[DD-r²SCAN] diamond cubic Si, substitutional nickel (NiSi), in its lowest form at each charge (remark: the spin is unsure): relaxation volume (charge 0) = -8.4 Å³, slope of the formation energy with tensile biaxial strain in the (001) plane (charge 0, minimum over orientations) = -16 meV/%, slope of the formation energy with tensile biaxial strain in the (001) plane (charge 0, maximum over orientations) = 213 meV/%, slope of the formation energy with tensile strain under uniaxial stress along [110] (charge 0, minimum over orientations) = -54 meV/%, slope of the formation energy with tensile strain under uniaxial stress along [110] (charge 0, maximum over orientations) = 100 meV/%
[DD-r²SCAN] HfO2 (space group Pca2_1), tungsten dopant on a hafnium site (WHf), in its lowest form at each charge (remark: not checked against measurements): relaxation volume (charge +1, Fermi level at the valence band top) = -4.5 Å³, relaxation volume (charge +1, Fermi level at the conduction band bottom) = -2.7 Å³
[DD-r²SCAN] 4H-SiC (space group P63mc), interstitial Si, in its lowest form at each charge (remark: not checked against measurements): relaxation volume (charge 0) = 15.1 Å³, slope of the formation energy with tensile biaxial strain in the (001) plane (charge 0) = -250 meV/%, slope of the formation energy with tensile strain under uniaxial stress along [100] (charge 0, minimum over orientations) = -141 meV/%, slope of the formation energy with tensile strain under uniaxial stress along [100] (charge 0, maximum over orientations) = -17 meV/%
[HSE06 hybrid DFT] wurtzite AlN (space group P63mc), B on Al's site next to Si on Al's site, in its lowest form at each charge (remark: not checked against measurements): relaxation volume (charge +1, Fermi level at the valence band top) = -10.6 Å³, relaxation volume (charge +1, Fermi level at the conduction band bottom) = -3.6 Å³, slope of the formation energy with tensile biaxial strain in the (001) plane (charge +1, Fermi level at the valence band top) = 279 meV/%, slope of the formation energy with tensile strain under uniaxial stress along [100] (charge +1, Fermi level at the valence band top, minimum over orientations) = 64 meV/%, slope of the formation energy with tensile strain under uniaxial stress along [100] (charge +1, Fermi level at the valence band top, maximum over orientations) = 155 meV/%
[HSE06 hybrid DFT] α-Al2O3 (space group R-3c), nitrogen–nitrogen complex (NO–NO), in its lowest form at each charge (remark: not checked against measurements): relaxation volume (charge +2, Fermi level at the valence band top) = 8.2 Å³, relaxation volume (charge +2, Fermi level at the conduction band bottom) = 24.7 Å³
[HSE06 hybrid DFT] wurtzite GaN (space group P63mc), B on Ga's site next to interstitial Li, in its lowest form at each charge (remark: not checked against measurements): relaxation volume (charge +1, Fermi level at the valence band top) = -8.3 Å³, relaxation volume (charge +1, Fermi level at the conduction band bottom) = -2.2 Å³, slope of the formation energy with tensile biaxial strain in the (001) plane (charge +1, Fermi level at the valence band top) = 142 meV/%, slope of the formation energy with tensile strain under uniaxial stress along [100] (charge +1, Fermi level at the valence band top, minimum over orientations) = 39 meV/%, slope of the formation energy with tensile strain under uniaxial stress along [100] (charge +1, Fermi level at the valence band top, maximum over orientations) = 52 meV/%
[r²SCAN (VASP)] Al (space group Fm-3m), Hf_Al at the ISF on the (111) plane: relaxation volume (far from the fault) = 7.4 Å³
[r2SCAN meta-GGA] zinc-blende GaP, copper dopant on a gallium site (CuGa), in its lowest form at each charge (remark: not checked against measurements): relaxation volume (charge 0) = -5.5 Å³, slope of the formation energy with tensile biaxial strain in the (001) plane (charge 0, minimum over orientations) = 4 meV/%, slope of the formation energy with tensile biaxial strain in the (001) plane (charge 0, maximum over orientations) = 50 meV/%, slope of the formation energy with tensile strain under uniaxial stress along [110] (charge 0, minimum over orientations) = -32 meV/%, slope of the formation energy with tensile strain under uniaxial stress along [110] (charge 0, maximum over orientations) = 36 meV/%